Computed values

| crystal | space group | system | method | remark | result |
|---|---|---|---|---|---|
| VSe | P63/mmc | +2.4% biaxial strain in the (10-10) plane | MACE-MPA-0 (machine-learned potential) | not the ground state | strain energy per atom 3.048 meV atom⁻¹; mean in-plane stress (negative in compression) 1.247 GPa |
| rhombohedral As$_{5}$Ga$_{3}$In$_{5}$Sb$_{3}$ | No. 160 | -1.2% biaxial strain in the (0001) plane | DFT-r2SCAN | - | strain energy per atom 2.626 meV atom⁻¹; mean in-plane stress (negative in compression) -1.296 GPa |
| La2Al2Pb3Ge | P3m1 | -1.6% uniaxial strain along [11-20] | PET-OMAD-S (machine-learned potential) | - | strain energy per atom 0.559 meV atom⁻¹; applied uniaxial stress (σ > 0 for tension) -0.320 GPa |
| antipolar orthorhombic O$_{2}$Zr | - | +0.8% biaxial strain in the (001) plane | rigid-ion Morse (force field) | - | strain energy per atom 2.322 meV atom⁻¹; mean in-plane stress (negative in compression) 4.075 GPa |